triclinic AgB$_{12}$H$_{12}$ (P$\bar{1}$, no. 2) was studied in r2SCAN+rVV10, where its hole density of states mass equals 9.8 m_e, its effective density of valence states at 300 K equals 7.6e+20 per cm³ and its distance to the next valence band of its spin equals 0.00 eV.
Within DFT-r2SCAN, rhombohedral Cr$_{4}$Se$_{3}$S$_{3}$ (R3, no. 146) is found to have a Neel temperature of 90 K, a mean field temperature of 284 K, a Curie Weiss temperature of 8.1 K, a magnon bandwidth of 52 meV, a fastest magnon speed of 4.5 km/s and a slowest magnon speed of 3.4 km/s.
orthorhombic cobalt phosphosulfide (Pbca, no. 61) was studied in DFT-r2SCAN, where its elastic constant (C11) equals 398 GPa, its elastic constant (C12) equals 44.4 GPa, its elastic constant (C13) equals 45.0 GPa, its elastic constant (C22) equals 351 GPa, its elastic constant (C23) equals 43.7 GPa and its elastic constant (C33) equals 368 GPa.
rhombohedral IrPt$_{3}$ (R$\bar{3}$m, no. 166) was studied in DFT-r2SCAN, where its states at Fermi level with spin-orbit coupling equals 1.46 per eV per atom and its cohesive energy with spin-orbit coupling equals 5.42 eV/atom.
τ-boride U$_{2}$Co$_{21}$B$_{6}$ was studied in DFT-r2SCAN, where its permittivity at 633 nm (ε1) equals -2.7 and its permittivity at 633 nm (ε2) equals 28.
rhombohedral Sr$_{3}$PbNiO$_{6}$ (R$\bar{3}$c, no. 167) was studied in r2SCAN+U, where its mean Bader basin volume (Sr) equals 16.1 Å³, its mean Bader basin volume (Pb) equals 15.5 Å³, its mean Bader basin volume (Ni) equals 8.6 Å³ and its mean Bader basin volume (O) equals 13.7 Å³.
α-iron tetraphosphide was studied in DFT-r2SCAN, where its electron density of states mass equals 1.3 m_e, its effective density of conduction states at 300 K equals 3.7e+19 per cm³, its distance to the next conduction band equals 0.00 eV, its hole mass equals 1.3 m_e, its hole density of states mass equals 2.1 m_e and its effective density of valence states at 300 K equals 7.8e+19 per cm³.
orthorhombic YNiIn$_{2}$ (Cmcm, no. 63) was studied in DFT-r2SCAN, where its resistivity times mean free path along worst axis equals 30.2 ×10⁻¹⁶ Ω m².
Within r2SCAN+U, monoclinic Rb$_{2}$NiAuO$_{4}$ (Cm, no. 8) is found to have a bulk modulus of 35 GPa.
Within r2SCAN+SOC, trigonal Pd$_{3}$P$_{2}$Se$_{6}$S$_{2}$ (P$\bar{3}$m1, no. 164) is found to have a valence spin splitting of 0.00 meV, a valence spin splitting coefficient α of 0.00 eV Å, a conduction spin splitting of 0.00 meV and a conduction spin splitting coefficient α of 0.00 eV Å.
Within DFT-r2SCAN, monoclinic La$_{5}$Zn$_{5}$Ga$_{2}$ (C2/m, no. 12) is found to have an interband ε2 (3 eV) of 8.5 and an interband ε2 (5 eV) of 8.4.
Mg14MnBi (P-6m2) was studied in DFT-r2SCAN, where its elastic constant (C11) equals 71.5 GPa, its elastic constant (C12) equals 32.7 GPa, its elastic constant (C13) equals 21.4 GPa, its elastic constant (C33) equals 78.2 GPa and its elastic constant (C44) equals 17.1 GPa.